the reaction Ir(MeCp)(chd)* → Ir(chd)* + (MeCp)* on Ir(211), chd: 1,3-cyclohexadiene by harmonic transition-state theory on RPBE//rev-vdW-DF2 (remark: an adsorbate's ring lies on the surface, and has nearly left its metal) -> log₁₀ of the forward rate constant kf (s⁻¹) at 200 °C 5.1, log₁₀ of the forward rate constant kf (s⁻¹) at 300 °C 6.5, log₁₀ of the forward rate constant kf (s⁻¹) at 400 °C 7.4
bare Ge(100), with buckled dimers (p(2×2)), C atom (in C4H10Al; bonded to 3 H and C; one of 2 alike) of reacted AlEt3 (split into C4H10Al (on Ge) and C2H5 (on Ge)), coverage 0.78 per nm² by HSE06 ΔSCF on r2SCAN+rVV10 geometries (remark: not checked against measurements; other products may be lower) -> C 1s chemical shift ΔEb against C with 3 H and one C as neighbours in a free triethylaluminium (TEAl) molecule -1.01 eV
zinc-blende ZnSe in F-43m, Al on Zn's site next to a vacancy of Zn, charge -1 by DFT-r2SCAN (remark: such values missed their lab check, which had only other elements) -> initial-state ΔBE(Se 3d) vs. defect-free crystal (single atom at r = 4.2 Å from defect center) 0.12 eV, Zn 2p ΔBE (initial state, defective minus perfect crystal, 4-atom average at 5.2 Å from the defect center) -0.56 eV, initial-state ΔBE(Zn 2p) vs. defect-free crystal (single atom at r = 5.9 Å from defect center) -0.57 eV
Cl-substituted 2H-MoSe₂ (P63/mmc, 6.25% of the Se sublattice, 2.0×10²¹ dopants/cm³), bulk, supercell with neutral dopants, fixed undoped r2SCAN+rVV10 lattice, Wyckoff site symmetry 3m, spin-orbit coupling omitted by r2SCAN on r2SCAN+rVV10 geometries (remark: not checked against measurements; another form is close in energy, and other methods may prefer it) -> Cl share of the CB edge 2.8 %, energy of the minority-spin conduction band edge relative to the majority-spin edge 0.049 eV